process e⁻ + Mo(NH₂)₃ → Mo(NH₂)₂ + NH₂⁻ (dissociative attachment, gas phase); B2GP-PLYP-D3(BJ)//ωB97X-D3(BJ) (remark: not checked against measurements); thermochemical reaction threshold ΔE(0 K): 2.97 eV
the gas-phase dissociative electron attachment e⁻ + SnH(vinyl) → Sn(vinyl) + H⁻; ωB97M-V//ωB97X-D3(BJ) (remark: not checked against measurements); thermochemical reaction threshold ΔE(0 K): 1.86 eV